With RPBE ΔSCF on r2SCAN+rVV10 geometries, we obtain for a C atom (bonded to 3 H and Ga, and to Mo of the surface) of intact adsorbed GaMe3 on Mo(110)-(2×1) with 0.5 ML of O in threefold hollow sites (coverage 0.89 × 10¹⁴ cm⁻²) (remark: not checked against measurements; at best metastable, as a reacted form is lower) a chemical shift ΔE$_b$ of the C 1s core level, vacuum-referenced by adding the adsorbate-free surface's work function, relative to C bound to 3 H and Ga in an isolated Ga(CH3)3 molecule of -1.26 eV. Calculations on a C atom (bonded to 3 H and O) of intact adsorbed Hf(MeCp)2Me(OMe) on dehydrated a-SiO$_2$ (strained, exposed Si sites, 1.4 free OH nm⁻²) (coverage 0.69 × 10¹⁴ cm⁻²) with HSE06 ΔSCF on r2SCAN+rVV10 geometries (remark: not checked against measurements; one small patch, and a learned potential made the glass; the surface is metastable, as it has a lower form) yield a core-level C 1s binding-energy shift (relative to C bonded to 3 H and O in gaseous Hf(MeCp)2Me(OMe)) of 0.25 eV. Calculations on a substitutional C impurity at the O site paired with a substitutional N impurity at the O site (CO–NO) in beta-Ga$_2$O$_3$ (charge +3, on the O site with 3 Ga at 1.84 to 1.94 Å, atom: C with 1 N at 1.29 Å, 1 O at 1.38 Å and 1 Ga at 2.05 Å, part of the defect) with HSE06 ΔSCF on r2SCAN geometries (remark: such values missed their lab check) yield a C 1s XPS chemical shift vs. interstitial C (q = +4) of -4.35 eV. With PBEsol ΔSCF on r2SCAN+rVV10 geometries, we obtain for a C atom (in CH3In; bonded to 3 H and In) of reacted InMe3 (split into CH3In (on Co) and 2 × CH3 (on Co)) on uncovered (0001) face of cobalt (coverage 1.19 × 10¹⁴ cm⁻²) (remark: not checked against measurements; other products may be lower; the hole is probably overscreened in this small cell; a charge-transfer final state, so the main line may lie higher) an E$_B$(C 1s) + Φ(adsorbate-free surface) − E$_B$(C 1s, C bonded to 3 H and In in gas-phase InMe3) of -0.35 eV.